First-principles data

Crystal, Symmetry, Case, Theory, Remark, Result
ceria (CeO2), Fm-3m, interstitial Zn, r2SCAN, a lower state may be missing, unpaired electrons (charge +2) 0.0; unpaired electrons (charge +1) 1
wurtzite beryllium oxide, #186, cobalt in an interstitial position (Co_i), r2SCAN, a lower state may be missing, unpaired electrons (charge +3) 0.0; unpaired electrons (charge +1) 2; unpaired electrons (charge 0) 1; unpaired electrons (charge -1) 0.0; unpaired electrons (charge -2) 1; unpaired electrons (charge -3) 0.0
sapphire (alumina), -, antimony-on-aluminum substitution (Sb_Al), r2SCAN, -, "unpaired electrons (charge +2) 0.0; unpaired electrons (charge 0) 0.0; unpaired electrons (charge -1) 1; unpaired electrons (charge -2) 0.0; unpaired electrons (charge -4) 0.0; local moment on the Sb atom (charge -1, in its PAW sphere) 0.40 μB"
4H-silicon carbide, -, "barium-on-carbon substitution (Ba_C), Wyckoff 2b site, 4-fold coordinated by Si, mean neighbour distance 1.88 Å", r2SCAN, the spin is unsure, unpaired electrons (charge +5) 1; unpaired electrons (charge +3) 1; unpaired electrons (charge +2) 2; unpaired electrons (charge 0) 2; unpaired electrons (charge -1) 1; unpaired electrons (charge -2) 0.0
tetragonal PbTiO3, P4mm, interstitial N, r2SCAN, the spin is unsure; a lower state may be missing, unpaired electrons (charge +3) 0.0; unpaired electrons (charge +1) 0.0; unpaired electrons (charge 0) 1; unpaired electrons (charge -1) 0.0; unpaired electrons (charge -3) 0.0
B-tantalum pentoxide, -, rhodium-on-tantalum substitution (Rh_Ta), r2SCAN, the spin is unsure, unpaired electrons (charge +4) 0.0; unpaired electrons (charge +3) 1; unpaired electrons (charge +2) 2; unpaired electrons (charge +1) 3; unpaired electrons (charge 0) 2; unpaired electrons (charge -1) 1
ZnTe (zinc telluride), #216, aluminum in an interstitial position (Al_i), r²SCAN+rVV10, the spin is unsure; a lower state may be missing, unpaired electrons (charge +3) 0.0; unpaired electrons (charge -1) 0.0
2H-molybdenum ditelluride, -, rhenium-on-molybdenum substitution (Re_Mo), r²SCAN+rVV10, the spin is unsure, "unpaired electrons (charge +1) 0.0; unpaired electrons (charge 0) 1; local moment on the Re atom (charge 0, in its PAW sphere) 0.56 μB"
HfZrO4 (HZO), #65, titanium-on-zirconium substitution (Ti_Zr), r2SCAN, the spin is unsure, "unpaired electrons (charge +2) 0.0; unpaired electrons (charge +1) 1; unpaired electrons (charge 0) 0.0; unpaired electrons (charge -1) 1; unpaired electrons (charge -2) 2; local moment on the Ti atom (charge -1, in its PAW sphere) 0.86 μB"
zincblende GeSi, -, sodium-on-germanium substitution (Na_Ge), r2SCAN, -, "unpaired electrons (charge -1) 0.0; unpaired electrons (charge -2) 1; local moment on the Na atom (charge -2, in its PAW sphere) 0.01 μB"
polar orthorhombic hafnium oxide, #29, yttrium-on-hafnium substitution (Y_Hf), r2SCAN, -, unpaired electrons (charge +1) 0.0; unpaired electrons (charge 0) 1; unpaired electrons (charge -1) 0.0
Dy2O3, Ia-3, F on O's site, r2SCAN, -, unpaired electrons (charge +1) 0.0; unpaired electrons (charge 0) 1
tetragonal magnesium fluoride, -, scandium-on-magnesium substitution (Sc_Mg), r2SCAN, -, "unpaired electrons (charge +1) 0.0; unpaired electrons (charge 0) 1; local moment on the Sc atom (charge 0, in its PAW sphere) 0.80 μB"
2H-tungsten disulfide, #194, aluminum in an interstitial position (Al_i), r²SCAN+rVV10, the spin is unsure; a lower state may be missing, "unpaired electrons (charge +3) 0.0; unpaired electrons (charge +2) 1; unpaired electrons (charge +1) 0.0; local moment on the Al atom (charge +2, in its PAW sphere) 0.13 μB"
cubic aluminum antimonide, -, nitrogen in an interstitial position (N_i), r²SCAN+rVV10, the spin is unsure; a lower state may be missing, "unpaired electrons (charge +1) 0.0; unpaired electrons (charge 0) 1; unpaired electrons (charge -1) 0.0; unpaired electrons (charge -3) 0.0; local moment on the N atom (charge 0, in its PAW sphere) 0.03 μB"
Ta3N5 (tantalum(V) nitride), #63, "zinc-on-tantalum substitution (Zn_Ta), 8f position, CN = 6 (N), average neighbour distance 2.09 Å", r2SCAN, -, unpaired electrons (charge +1) 0.0; unpaired electrons (charge 0) 1; unpaired electrons (charge -1) 0.0; unpaired electrons (charge -3) 0.0
m-zirconia, -, "hydrogen-on-oxygen substitution (H_O), substitutional on Wyckoff letter e (multiplicity 4), CN(Zr) = 3, CN(O) = 1, overall mean neighbour distance 2.21 Å", r2SCAN, -, unpaired electrons (charge +1) 0.0; unpaired electrons (charge 0) 1; unpaired electrons (charge -1) 0.0
3R-MoS2, R3m, Sb on Mo's site, r²SCAN+rVV10, -, "unpaired electrons (charge 0) 1; unpaired electrons (charge -1) 0.0; local moment on the Sb atom (charge 0, in its PAW sphere) 0.01 μB"
sinoite (disilicon dinitride oxide), -, titanium in an interstitial position (Ti_i), r2SCAN, the spin is unsure; a lower state may be missing, "unpaired electrons (charge +3) 1; unpaired electrons (charge +2) 2; unpaired electrons (charge +1) 3; unpaired electrons (charge -1) 3; unpaired electrons (charge -3) 1; local moment on the Ti atom (charge +3, in its PAW sphere) 0.95 μB"
normal spinel magnesium aluminate, -, barium-on-magnesium substitution (Ba_Mg), r2SCAN, -, unpaired electrons (charge +1) 1; unpaired electrons (charge 0) 0.0
CuAu-ordered GaAlAs2, P-4m2, "Ir on Al's site, an ordered alloy", r2SCAN, the spin is unsure; a lower state may be missing, "unpaired electrons (charge +1) 1; local moment on the Ir atom (charge +1, in its PAW sphere) 0.40 μB"
low quartz (silica), -, sulfur-on-oxygen substitution (S_O), r2SCAN, -, "unpaired electrons (charge +1) 1; unpaired electrons (charge 0) 0.0; unpaired electrons (charge -2) 0.0; local moment on the S atom (charge +1, in its PAW sphere) 0.52 μB"
Al7InN8, #8, "titanium in an interstitial position (Ti_i), ordered phase of the alloy", r2SCAN, the spin is unsure; a lower state may be missing, "unpaired electrons (charge +4) 0.0; unpaired electrons (charge +3) 1; unpaired electrons (charge +2) 2; unpaired electrons (charge +1) 3; local moment on the Ti atom (charge +3, in its PAW sphere) 0.80 μB; local moment on the Ti atom (charge +2, in its PAW sphere) 1.45 μB"
zinc-blende CdS, F-43m, Ti on Cd's site, r2SCAN, the spin is unsure, "unpaired electrons (charge +2) 0.0; unpaired electrons (charge +1) 1; unpaired electrons (charge 0) 2; local moment on the Ti atom (charge +1, in its PAW sphere) 0.89 μB; local moment on the Ti atom (charge 0, in its PAW sphere) 1.57 μB"
wurtzite ZnO, P63mc, interstitial As, r2SCAN, the spin is unsure; a lower state may be missing, "unpaired electrons (charge +3) 0.0; unpaired electrons (charge +1) 0.0; unpaired electrons (charge 0) 1; local moment on the As atom (charge 0, in its PAW sphere) 0.33 μB"
rutile titanium dioxide, -, ruthenium-on-titanium substitution (Ru_Ti), r2SCAN, the spin is unsure, unpaired electrons (charge +4) 0.0; unpaired electrons (charge +3) 1; unpaired electrons (charge +2) 2; unpaired electrons (charge +1) 3; unpaired electrons (charge 0) 2; unpaired electrons (charge -1) 1
Al7N8Sc, #8, "molybdenum-on-scandium substitution (Mo_Sc), ordered phase of the alloy", r2SCAN, the spin is unsure, "unpaired electrons (charge +3) 0.0; unpaired electrons (charge +2) 1; unpaired electrons (charge +1) 2; unpaired electrons (charge -1) 0.0; unpaired electrons (charge -2) 5; local moment on the Mo atom (charge +2, in its PAW sphere) 0.79 μB"
wurtzite cadmium selenide, #186, germanium-on-selenium substitution (Ge_Se), r²SCAN+rVV10, the spin is unsure, "unpaired electrons (charge +4) 0.0; unpaired electrons (charge +2) 0.0; unpaired electrons (charge 0) 2; unpaired electrons (charge -1) 1; local moment on the Ge atom (charge 0, in its PAW sphere) 0.50 μB"
beta-Ga2O3, C2/m, "Be on Ga's site, on the 4i site with 4 O neighbours at a mean 1.85 Å", r2SCAN, -, unpaired electrons (charge +1) 0.0; unpaired electrons (charge 0) 1; unpaired electrons (charge -1) 0.0
cuprite (cuprous oxide), -, gallium-on-copper substitution (Ga_Cu), r2SCAN, -, "unpaired electrons (charge +2) 0.0; unpaired electrons (charge +1) 1; unpaired electrons (charge 0) 0.0; local moment on the Ga atom (charge +1, in its PAW sphere) 0.13 μB"
In3AlAs4, P-43m, "Sb on Al's site, an ordered alloy", r²SCAN+rVV10, -, "unpaired electrons (charge +2) 0.0; unpaired electrons (charge +1) 1; unpaired electrons (charge 0) 0.0; local moment on the Sb atom (charge +1, in its PAW sphere) 0.08 μB"
ferroelectric LiTaO3, R3c, W on Ta's site, r2SCAN, the spin is unsure, "unpaired electrons (charge +1) 0.0; unpaired electrons (charge 0) 1; unpaired electrons (charge -1) 2; unpaired electrons (charge -2) 3; local moment on the W atom (charge 0, in its PAW sphere) 0.74 μB; local moment on the W atom (charge -1, in its PAW sphere) 1.44 μB"